{"compound": "Si4GeSn3", "space_group": "Pmm2", "system": "at 2 GPa", "method": "HISS", "computed smallest direct gap [eV]": 0.741}